Computed values

r2SCAN ΔSCF on r2SCAN+rVV10 geometries run on clean Ta(110), O atom (in C2H3O; bonded to C, and to 3 Ta of the surface) of reacted acetic acid (split into C2H3O (on Ta) and OH (on Ta)), at a coverage of 0.81/nm² (remark: other products may be lower) finished: core-level O 1s binding energy (from the Fermi level, calibrated to one measured line) = 532.05 eV
rev-vdW-DF2 run on CH3CH2C(O)CHCHCCH + O → CH3CHC(O)CHCHCCH + OH reaction with all species adsorbed on Mo(110) (remark: the barrier may be too low, as DFT didn't follow the whole path) finished: C-H distance in the transition state (breaking bond) = 1.52 Å, H-O distance in the transition state (forming bond) = 1.13 Å, magnitude of the transition state's imaginary frequency (rigid slab) = 793 cm-1, net Bader charge on the adsorbate in the transition state = -2.97 e, zero-point correction to the forward barrier = -0.14 eV
harmonic transition-state theory on rev-vdW-DF2 run on CH2CHCHC* dissociation to CHCHCHC* + H* at the (211) surface of iridium (remark: this method missed its lab check on barriers) finished: log10 of the forward rate constant in s⁻¹ (200 °C) = 8.9, log10 of the forward rate constant in s⁻¹ (300 °C) = 9.6, log10 of the forward rate constant in s⁻¹ (400 °C) = 10.1, log10 of the backward rate constant in s⁻¹ (300 °C, per site at unit coverages) = 6.2
transition-state theory on rev-vdW-DF2//r2SCAN+rVV10 run on a-Al2O3 with an OH site density of 7.2 sites/nm², isopropoxodimethylaluminium adsorbed on a full inhibitor layer of (dimethylamino)trimethylsilane (bound by SiMe3(NMe2) + H* → SiC3H9* + C2H7N; 2.7 per nm²), less one molecule per cell,, surface cell area 1.11 nm², p = 10 Pa (remark: not checked against measurements; one patch of a glass that a learned potential made; the slab has a lower form; with estimated vibrations) finished: log10 of the equilibrium fractional coverage by the intact molecule, ignoring reactions (250 °C) = 0.0